Computed values

Compound & Space group & System & Method & Remark & Binding energy (of the most stable configuration found, positive if they attract) [eV] \\
\hline
Cu & Fm$\bar{3}$m, No. 225 & substitutional P-S pair (both on Cu sites), supercell with 108 lattice sites & PBEsol on rescaled r2SCAN geometries & the same calculation in r2SCAN missed its lab check on indium's pairs in Cu and Ag; the two sharing one site, which wasn't tried, may be lower & 0.092 \\